At the PBE level, ordered Ta0.5Nb0.5P (Imm2) ((001) biaxial strain, ε = -1.6%) shows a calculated band gap of 0.00 eV.

According to HSE06@PBE, YAlO3 (yttrium orthoaluminate) (Imma) ((001) biaxial strain, ε = +1%) has a calculated band gap of 6.35 eV.

According to PBE, MgSn7O8 (R3m) has a calculated band gap of 0.27 eV.

At the PBE0 level, ScInO3 (P63/mmc) (on the lattice of ScGaO3) shows a calculated band gap of 5.01 eV.